Calculated properties

compound  symmetry  method  result
CuAu₃Te₂  R-3m  r2SCAN+rVV10 shifted to the HSE06 gap  RI at 589 nm (polarization ⊥ c) 3.86; real part of the refractive index for E ∥ c at 589 nm 4.09
BaPbSe₂  Pmm2  DFT-HSE06  theoretical bandgap 1.6 eV
LaMnSi2  Cmcm  DFT-r2SCAN  bulk modulus 85 GPa
BaB₄S₇  Pmn2₁  DFT-r2SCAN  bandgap pressure coefficient αP -49.3 meV/GPa; theoretical band gap volume deformation potential 3.43 eV; theoretical volume deformation potential of the minimum direct band gap 3.43 eV; bulk modulus (K) 69.5 GPa